hybrid DFT (HSE06) gives substitutional magnesium (MgSi) in diamond cubic Si (net spin 2 μB at charge 0 and 1 μB at charge -1) (remark: the spin is unsure; the carrier changes its orbital on the way; from an extrapolated curve; such barriers missed their lab check, and real ones can be far lower) a height of the crossing point above the initial-state minimum in the configuration coordinate diagram, hole capture at q = -1 of 0.41 eV. transition-state theory on rev-vdW-DF2//r²SCAN+rVV10 gives the reaction AsH3(g) → AsH2* + H* (dissociative adsorption; AsH2 goes to the Si atom and H to the Ge atom) at the two atoms of one dimer (bare Si and bare Ge) on hydrogen-passivated (2×1) reconstruction of the silicon (001) surface, outside the reaction site (2.36 nm² cell) (remark: r2SCAN+rVV10 missed its lab check on barriers) a log10 of the rate coefficient in s⁻¹ for crossing the barrier out of the adsorbed state at 800 °C of 10.2 and a log10 of the rate coefficient in s⁻¹ for crossing the barrier out of the adsorbed state at 1000 °C of 10.5. DFT (r2SCAN) predicts that vacancy-mediated sodium diffusion in NiAl (space group Pm-3m, #221) (on Al's site, paired with a vacancy of Al) (remark: not checked against measurements) has a solute–vacancy binding energy (positive = attractive) of 0.25 eV. DFT (PBEsol) gives Ni3Ti-type TiPt3 (r2SCAN structure) an a-axis ρ₀λ figure of merit in the constant-mean-free-path approximation of 78.2 ×10⁻¹⁶ Ω m², a (ρ₀λ)_c, constant mean free path of 50.6 ×10⁻¹⁶ Ω m² and a resistivity times electron mean free path (same λ for all states, from the directional mean of the conductivity) of 66.2 ×10⁻¹⁶ Ω m².